DFT results

one-shot HSE06 on r2SCAN+rVV10 orbitals and geometries run on a free-standing (210) film of 4 cation layers cut from brookite (Pbca) TiO2, indexed on a 9.2 × 5.4 × 5.1 Å cell, with 4 HF taken up on each face per 73 Å² cell (remark: not checked against measurements; sensitive to the arrangement of H; one-shot gaps come out too wide in this compound; the k-mesh can miss a band edge) finished: χ (bulk CBM, two-surface average) = 4.21 eV
r2SCAN+rVV10 run on freestanding (-101)-oriented monoclinic HfO₂ (P21/c) thin film with a thickness of 8 cation layers, H₂O uptake: 4 per 35 Å² per face (remark: not checked against measurements; some molecules are loosely bound and turn easily; sensitive to the arrangement of H; the k-mesh can miss a band edge) finished: χ (bulk CBM, two-surface average) = 2.39 eV
r2SCAN+rVV10 run on a free-standing (010) film of 2 cation layers cut from polar orthorhombic (Pca21) ZrO2, polar axis c, with 2 × (O replaced by 2 F) on each face per 27 Å² cell (remark: not checked against measurements; it may have no barrier to the lower form; only metastable; the k-mesh can miss a band edge) finished: χ (bulk CBM, two-surface average) = 5.51 eV
r2SCAN+rVV10 run on a free-standing (0001) film of 10 cation layers cut from wurtzite (P63mc) ZnO, 2×2 cell, with 2 × (OH⁻ added on the positive face and H⁺ added on the negative face) per 36 Å² cell (remark: not checked against measurements; sensitive to the arrangement of H; the k-mesh can miss a band edge) finished: electron affinity of the P+ face measured from the bulk E_C = 3.36 eV, bulk-based EA of the negatively polarized surface = 3.43 eV
one-shot HSE06 on r2SCAN+rVV10 orbitals and geometries run on unsupported ultrathin film of rutile-phase TiO₂ (P42/mnm) consisting of 6 cation planes parallel to (110), 2 × 1 lateral supercell, no passivation, Sm_Ti ×2 and V_O ×1 per 38 Å² cell, dopants in the mid-slab layers (remark: not checked against measurements; one-shot gaps come out too wide in this compound; the k-mesh can miss a band edge; 4f levels left out) finished: electron affinity E_ea of the termination with the higher vacuum energy = 4.75 eV, electron affinity (EA) on the lower-vacuum-level side = 4.29 eV, computed band gap (counting any surface states) = 3.82 eV
one-shot HSE06 on r2SCAN+rVV10 orbitals and geometries run on isolated slab of 6 cation layers cleaved from bulk Fm-3m fluorite CeO₂ parallel to (100), HF uptake: 3 per 29 Å² per face (remark: not checked against measurements; some molecules are loosely bound and turn easily; sensitive to the arrangement of H; one-shot gaps come out too wide in this compound; the k-mesh can miss a band edge) finished: mean of the top- and bottom-surface EAs = 3.83 eV, computed band gap (counting any surface states) = 4.46 eV
one-shot HSE06 on r2SCAN+rVV10 orbitals and geometries run on Pca2_1 Hf₀.₅Zr₀.₅O₂ (010) slab in vacuum (5 cation layers), adsorbate-free, polar along c, Hf and Zr ordered in alternate layers (remark: not checked against measurements; it may have no barrier to the lower form; only metastable; the k-mesh can miss a band edge) finished: electron affinity (E_vac − bulk E_C), higher-E_vac face = 2.74 eV
r2SCAN+rVV10 run on a free-standing (110) film of 4 cation layers cut from rutile (P42/mnm) GeO2, 2×1 cell, with 4 HF taken up on each face per 36 Å² cell (remark: not checked against measurements; some molecules are loosely bound and turn easily; sensitive to the arrangement of H; the k-mesh can miss a band edge) finished: χ (bulk CBM, two-surface average) = 6.03 eV
one-shot HSE06 on r2SCAN+rVV10 orbitals and geometries run on isolated slab of 6 cation layers cleaved from bulk Fm-3m fluorite CeO₂ parallel to (111), 1×2, no adsorbates, 2 La_Ce + 1 V_O / 102 Å², dopants in the outermost cation layer (remark: not checked against measurements; one-shot gaps come out too wide in this compound; the k-mesh can miss a band edge) finished: electron affinity χ on the dopant side = 2.57 eV, electron affinity (E_vac − E_C), far face = 2.76 eV, computed band gap (counting any surface states) = 4.39 eV